Simulation summary

| formula | space group | theory | remark | energy of mixing from LaFeO3 and BiFeO3 in the R-3c structure [meV/atom] |
|---|---|---|---|---|
| LaBiFe2O6 | R32 | HSE06 | doubtful: it includes the strain energy of another functional's geometry | -2.041 |